Simulation summary

| Formula | Space group | Theory | Remark | Incompressibility [GPa] |
|---|---|---|---|---|
| BaCaPtO3 | C2/m | PBEsol | - | 111 |
| Ti4As4Te3Se | C2 | PBEsol | doubtful: it relaxed to a cell whose proportions differ from the given one's by over 8% | 101 |